HSE06 on r2SCAN geometries run on amorphous InGaZnO4 of low density (4.75 g/cm³), Zn atom (bonded to 3 O at 1.84 to 1.98 Å), defect-free, quenched sample 5 (remark: such values missed their lab check; a learned potential made the glass) finished: C_Q (e²qQ/h) of ⁶⁷Zn = 50.0 MHz